## amorphous SiO2 with 4.1 OH per nm², MoCl5 adsorbed on a full inhibitor layer of phenylphosphonic acid (bound by PhPO3H2 + OH* → PC6H6O3* + H2O; 3.4 per nm²), 1.45 nm² cell, gas at 10 Pa
transition-state theory on optB88-vdW//r2SCAN+rVV10 results
remark: not checked against measurements; one patch of a glass that a learned potential made; the slab has a lower form; with estimated vibrations
log10 of the equilibrium fractional coverage by the intact molecule, ignoring reactions (400 °C): -7.5

## gaseous TeMe2, name: dimethyltellurium
binary-encounter-Bethe (BEB) theory on Hartree-Fock orbitals with an ωB97M-V threshold results
remark: not checked against measurements
peak total electron-impact ionization cross section: 11.5 Å²
electron energy at the peak of the ionization cross section: 60 eV